{"compound": "rhombohedral SnS2", "space_group": "R-3m", "system": "Fe replacing Sn (Fe_Sn) (site 1 of 2), 1 in every 12 substituted", "method": "r2SCAN", "total magnetic moment per cell [μ_B]": 2, "maximum local spin moment [μ_B]": 2.284}
{"compound": "rhombohedral BaTl2S2", "space_group": "R-3m", "system": "In replacing Tl (In_Tl), 1 in every 14 substituted", "method": "MACE-MPA-0 (machine-learned potential)", "remark": "doubtful: it includes the strain energy of another functional's geometry", "substitutional energy [eV]": 0.25}
{"compound": "HfPdGe", "space_group": "P63mc", "system": "neutral Ge-on-Pd antisite, 36-atom cell, from the pure elements", "method": "PBEsol", "ΔEf [eV]": 2.17}
{"compound": "tetragonal BaCuBi", "space_group": "I4_1md", "system": "(110)-oriented surface, 8.3 Å thin film", "method": "HISS", "remark": "doubtful: it includes the strain energy of another functional's geometry", "surface formation energy [J/m2]": 0.51}
{"compound": "tetragonal Mg7Al", "space_group": "I4/mmm", "method": "vdW-DF-cx", "remark": "doubtful", "electronic DOS in a window of about ±0.4 eV centered on the Fermi energy [states/eV per atom]": 0.449}
{"compound": "tetragonal Ta4CoAl", "space_group": "P4/mcc", "method": "HSEsol", "electronic DOS in a window of about ±0.4 eV centered on the Fermi energy [states/eV per atom]": 0.598}
{"compound": "orthorhombic BaPbHf2O6", "space_group": "Imm2", "method": "HSE06", "mean atomic volume [A^3/atom]": 14.3}
{"compound": "Pt5B2", "space_group": "C2/c", "system": "(110) surface, 9.0 Å film", "method": "GAM", "remark": "doubtful: it includes the strain energy of another functional's geometry", "surface formation energy [J/m2]": 1.51}
{"compound": "cubic Y4Bi3", "space_group": "I-43d", "system": "neutral Y-on-Bi antisite (Y_Bi), 28-atom simulation cell, Y-rich chemical potentials", "method": "PBEsol", "ΔEf [eV]": 1.50}
{"compound": "trigonal In3AlAs2Sb2", "space_group": "P3m1", "system": "(11-20)-oriented surface, 8.8 Å thin film", "method": "LDA", "calculated Eg^dir [eV]": 1.001}
{"compound": "C14 YRu2", "system": "(10-10)-oriented surface, 9.0 Å thin film", "method": "HSE06", "remark": "doubtful: it includes the strain energy of another functional's geometry", "surface formation energy [J/m2]": 1.96}
{"compound": "monoclinic Rb2K2AuBr2Cl", "space_group": "P2/m", "method": "LDA", "calculated band gap Eg [eV]": 3.16}
{"compound": "rhombohedral Ag4CuS2", "space_group": "R-3m", "system": "(0001)-oriented surface, 14.2 Å thin film", "method": "r2SCAN", "electron work function [eV]": 4.58}
{"compound": "triclinic Sc7BiTe2Se2", "space_group": "P1", "system": "middle pair", "method": "PBEsol", "d_min(Bi–Bi) [Å]": 3.815}
{"compound": "monoclinic Y4AlCl5", "space_group": "C2/m", "method": "PBEsol", "Debye temperature from elastic constants [K]": 225.3}
{"compound": "BaGa2Al4", "system": "(110)-oriented slab, about 9 Å thick, orientation given in the ordered crystal's axes, with indium in place of the outermost gallium", "method": "PBEsol", "average nearest-neighbour interatomic distance [Å]": 2.739, "thickness between the outermost atoms [Å]": 8.243, "nearest-neighbor distance between a substituted site and the rest of the film [Å]": 2.829}
{"compound": "Pt3Sn2SeS9", "space_group": "Cm", "system": "sheet, 1 layer", "method": "HSE06+D3(BJ)", "calculated Eg^dir [eV]": 2.078}
{"compound": "ZrMoO4", "space_group": "Cmmm", "system": "(100) surface, 6.7 Å film", "method": "PBEsol", "surface formation energy [J/m2]": 0.92}
{"compound": "hexagonal Nb2PtGa3", "space_group": "P6_3/mmc", "system": "neutral Pt vacancy (V_Pt), supercell size: 36 atoms", "method": "MS0", "electronic DOS in a window of about ±0.4 eV centered on the Fermi energy [states/eV per atom]": 0.391}
{"compound": "Zn4RuO6", "space_group": "R-3c", "method": "SevenNet-l3i5 (machine-learned potential)", "C44 [GPa]": 28.85, "max. Γ phonon freq. (computed cell) [cm-1]": 685.3, "isotropic Poisson ratio (VRH)": 0.359, "longitudinal sound velocity vl (polycrystalline) [km s⁻¹]": 5.357, "speed of sound (shear waves, polycrystal) [km s⁻¹]": 2.514, "Debye temperature from elastic constants [K]": 367.8}
{"compound": "trigonal LaPdHg", "space_group": "P31m", "system": "neutral Hg-on-Pd antisite (Hg_Pd) (next to 6 Hg and 3 La), 27-atom supercell, referenced to the pure elements", "method": "r2SCAN", "ΔEf [eV]": 0.69}
{"compound": "monoclinic Ge3Se4", "space_group": "C2/m", "system": "(110)-oriented surface, 10.7 Å thin film", "method": "PET-OMAD-S (machine-learned potential)", "surface formation energy [J/m2]": 0.24}
{"compound": "tetragonal HfZr3CN3", "space_group": "P4mm", "system": "(110)-oriented surface, 11.4 Å thin film", "method": "HSE06", "calculated band gap Eg [eV]": 0.00}
{"compound": "monoclinic Cd2Zn2Se3Te", "space_group": "Pm", "method": "r2SCANh", "calculated widest band gap in the vicinity of the Fermi level [eV]": 1.418, "calculated energy gap between occupied and unoccupied states [eV]": 1.418}